Calculated properties

Formula, Space group, System, Method, Remark, Result
intermetallic Sc₃HfCu₂ (110), "P4/mmm, no. 123", thickness t = 9.0 Å, HSE06, -, work function Φ 3.4 eV
intermetallic MgLaAu₂Zn₂ (10-10), "P-3m1, no. 164", thickness t = 15.5 Å, PBEsol, -, density of states within about 0.2 eV of the Fermi energy 0.617 states/eV per atom
Ba2UCu2Se5, C2/m, "P substituting for Se (site 3 of 3), 1 in 15", HSE03, "doubtful: the moment doesn't fit the electron count, so bands are partly filled on this k-mesh", theoretical HOMO-LUMO gap 0.000 eV; total spin magnetic moment of the cell 6.499 μ_B; largest atomic spin magnetic moment 2.046 μ_B
magnesium cadmium zinc selenide (MgCd₂Zn₂Se₅), "R3m, no. 160", "(11-20) facet, thickness t = 8.3 Å", HSE06, -, theoretical energy gap 2.6 eV
intermetallic BaPtNiAl₅ (100), "Imm2, no. 44", thickness t = 4.1 Å, mBEEF, -, density of states within about 0.2 eV of the Fermi energy 0.499 states/eV per atom
intermetallic SrLaIn, "P6₃/mmc, no. 194", -, mBEEF, doubtful: it includes the strain energy of another functional's geometry, enthalpy of formation -0.5 eV/atom
SrPb₂Te₂Se, "Immm, no. 71", -, PET-MAD-S 1.6 (machine-learned potential), -, compression modulus 42 GPa
spinel mercury chromite, -, "point defect Zn_Hg, 1/4 substitution", HSE06, doubtful: it includes the strain energy of another functional's geometry, ΔE_sub -2.8 eV